We ran RPBE//rev-vdW-DF2 on the reaction CHICO* + O* → CICO* + OH* on Ru(0001) (remark: not checked against measurements) and found that its reaction energy relative to isolated adsorbed species, without coadsorbate interactions is 3.41 eV.